First-principles data

When the Hf-Zr-Au-Zn compound HfZrAuZn (space group P4mm) is calculated with r²SCAN, the density is 11.68 g/cm³, the mean distance to the nearest neighbour is 2.856 Å, the lattice constant a is 3.360 Å, the lattice constant c is 6.701 Å and the mean distance from the Au site to its 14 nearest neighbours is 3.121 Å.
We ran r²SCAN on niobium ruthenium nitride (NbRuN2) (space group Pmc21) and found that its density is 7.679 g/cm³, its mean distance to the nearest neighbour is 2.087 Å, its lattice constant a is 2.785 Å, its lattice constant b is 6.509 Å, its lattice constant c is 5.297 Å and its mean distance from the Ru site to its 6 nearest neighbours is 2.300 Å.
We ran HSE on the Ru-Li-Zn compound RuLiZn2 (space group Fm-3m) and found that its formation energy is -0.11 eV per atom.
When Se2Te (space group C2/m) ((100)-plane biaxial strain: -3%) is calculated with rev-vdW-DF2, the longest distance from Se to its first shell of neighbours is 2.412 Å.
We ran GGA-PBEsol on La2LuScO6 (space group P-6m2) and found that its mean electron effective mass is 0.51 electron masses.
When LuNbOS3 (space group C2) is calculated with GGA-PBEsol, the highest zone-centre vibration of the computed cell is 616.2 cm⁻¹.
We ran TM on Rb2TlTaSe4 (space group I-42m) and found that its hole mass (harmonic mean over directions) is 0.992 m_e.
When Ir2ZnAl (space group P4/mmm) is calculated with r2SCAN+SOC, the density of states within about 0.2 eV of the Fermi level is 0.239 states/eV per atom.
When palladium gold antimonide (PdAuSb2) (space group P-3m1) is calculated with r²SCAN, the resistivity from phonons at 300 K (in the basal plane) is 16.13 μΩ cm, the resistivity from phonons at 300 K (along c) is 23.71 μΩ cm, the electron-phonon coupling constant λ is 0.604 and the electrons' mean free path at 300 K is 7.114 nm.
When scandium yttrium oxide (ScYO3) (space group P21/m) is calculated with GGA-PBEsol, the static dielectric constant is 20.4. Experimentally, ScYO3 (amorphous) has a static permittivity of 17 (film).
We ran SevenNet-0+D3(BJ) (machine-learned potential) on aluminum selenide (Al2Se5) (space group C2/m) (uniaxially strained by -3% along [010]) and found that its volume is 24.5 Å³ per atom.
When CsPSSe2 (space group Immm) (uniaxially strained by +1.6% along [100]) is calculated with HSE, the lattice constant a is 7.656 Å, the lattice constant b is 9.609 Å, the lattice constant c is 9.877 Å, the density is 3.235 g/cm³, the mean distance to the nearest neighbour is 2.482 Å and the shortest distance from S to its first shell of neighbours is 2.140 Å.